Computed values

compound, symmetry, functional, result
H3SI, "R3m, no. 160", r²SCAN+rVV10 shifted to the HSE06 gap, zero-frequency electronic refractive index 2.09; high-frequency dielectric constant 4.37; index of refraction n for 589 nm light 2.17; long-wavelength birefringence 0.230; optical anisotropy Δn (589 nm) 0.268; reciprocal dispersive power 18
α-Ca(BH4)2, "Fddd, no. 70", r²SCAN shifted to the HSE06 gap, zero-frequency electronic refractive index 1.62; high-frequency dielectric constant 2.61; index of refraction n for 589 nm light 1.64; long-wavelength birefringence 0.023; optical anisotropy Δn (589 nm) 0.026; reciprocal dispersive power 43
TmSbO4, "P21/c, no. 14", r²SCAN shifted to the HSE06 gap, zero-frequency electronic refractive index 1.93; high-frequency dielectric constant 3.74; index of refraction n for 589 nm light 1.97; long-wavelength birefringence 0.044; optical anisotropy Δn (589 nm) 0.045; reciprocal dispersive power 42
BiPaTe4, "P2/m, no. 10", r²SCAN+rVV10 shifted to the HSE06 gap, zero-frequency electronic refractive index 3.41; high-frequency dielectric constant 11.6; index of refraction n for 589 nm light 4.33; long-wavelength birefringence 0.671; optical anisotropy Δn (589 nm) 1.094; direct absorption edge (α = 1 μm⁻¹) 1.63 eV
C12H2AgBr2N4, "P-1, no. 2", r²SCAN+rVV10 shifted to the HSE06 gap, zero-frequency electronic refractive index 2.93; high-frequency dielectric constant 8.56; index of refraction n for 589 nm light 1.73; long-wavelength birefringence 1.201; optical anisotropy Δn (589 nm) 1.694; direct absorption edge (α = 1 μm⁻¹) 0.66 eV
FrNiCl3, P63/mmc, r²SCAN+U+rVV10 shifted to the HSE06 gap, zero-frequency electronic refractive index 1.79; high-frequency dielectric constant 3.22; index of refraction n for 589 nm light 1.82; long-wavelength birefringence 0.029; optical anisotropy Δn (589 nm) 0.032; reciprocal dispersive power 39
RbK2TlBr4, "P2/m, no. 10", r²SCAN+rVV10 shifted to the HSE06 gap, zero-frequency electronic refractive index 1.75; high-frequency dielectric constant 3.07; index of refraction n for 589 nm light 1.79; long-wavelength birefringence 0.009; optical anisotropy Δn (589 nm) 0.010; reciprocal dispersive power 25
LiSr2BiS4, "Imma, no. 74", r²SCAN shifted to the HSE06 gap+SOC, zero-frequency electronic refractive index 2.59; high-frequency dielectric constant 6.71; index of refraction n for 589 nm light 2.99; long-wavelength birefringence 0.135; optical anisotropy Δn (589 nm) 0.316; direct absorption edge (α = 1 μm⁻¹) 2.19 eV